With r2SCAN+rVV10, we obtain for TbGdCl6 (#5) a Gd site magnetic moment without the 4f moments on Tb of 6.95 μ_B.

Calculations on Tb2CeK3S6 (#12) with r2SCAN+rVV10 yield a Ce site magnetic moment without the 4f moments on Tb of 0.99 μ_B.